Task: estimate the PBEsol result for a neutral Pt vacancy defect in PtPdSi in I-4m2 (24 atoms per supercell, pure elements as reference).
Answer: defect formation enthalpy ΔH_f 2.18 eV

Q: What does r2SCAN give for neutral interstitial Al in GaAlAs2 in P3m1 (referenced to the elemental phases, 36 atoms per supercell, biaxial ε_∥ = -0.8% in (0001)) (remark: doubtful: it includes the strain energy of another functional's geometry)?
A: The defect formation enthalpy ΔH_f is 2.69 eV.

Task: estimate the MACE-MPA-0 (machine-learned potential) result for a neutral C vacancy (site 2 of 6) in TaSiC2 in P3m1 (36-atom cell, from the pure elements).
Answer: defect formation enthalpy ΔH_f 0.68 eV

Q: What does optB86b-vdW give for neutral interstitial Sn in NbSn2S4Se2 in P3m1 (36 atoms per supercell, pure elements as reference) (remark: doubtful: it includes the strain energy of another functional's geometry)?
A: The defect formation enthalpy ΔH_f is 1.07 eV.

Q: What does PBEsol give for a neutral Sc vacancy defect in ScBiO2S in P-6m2 (30 atoms per supercell, pure elements as reference)?
A: The defect formation enthalpy ΔH_f is 9.74 eV.

Q: What does r2SCAN give for a neutral Bi vacancy defect in Nb6BiSb in Pm-3 (32 atoms per supercell, pure elements as reference)?
A: The defect formation enthalpy ΔH_f is 4.32 eV.

Q: What does r2SCAN give for a neutral Al vacancy defect in Hf6Al2CN in C2/m (30 atoms per supercell, pure elements as reference)?
A: The defect formation enthalpy ΔH_f is 3.05 eV.

Task: estimate the rev-vdW-DF2 result for neutral antisite Br on the Pb sublattice in PbBr2 in P6_3mc (Br-rich limit, 24-atom supercell).
Answer: defect formation enthalpy ΔH_f 0.67 eV

Task: estimate the PBEsol result for a neutral Ba interstitial in Ba2AlSb in Amm2 (32-atom cell, from the pure elements) (remark: doubtful: it includes the strain energy of another functional's geometry).
Answer: defect formation enthalpy ΔH_f 1.22 eV

Q: What does PBEsol give for neutral antisite C on the Sn sublattice in Nb2CSn MAX phase in P6_3/mmc (32 atoms per supercell, pure elements as reference)?
A: The defect formation enthalpy ΔH_f is 2.99 eV.

Task: estimate the PET-OMAD-S (machine-learned potential) result for neutral antisite Hg on the Te sublattice (site 2 of 3) in CdHg5Te6 in P31m (36 atoms per supercell, pure elements as reference).
Answer: defect formation enthalpy ΔH_f 1.32 eV

Q: What does r2SCAN give for a neutral In vacancy defect (next to 4 P) in In6P4SbAs in C222 (24 atoms per supercell, pure elements as reference)?
A: The defect formation enthalpy ΔH_f is 4.42 eV.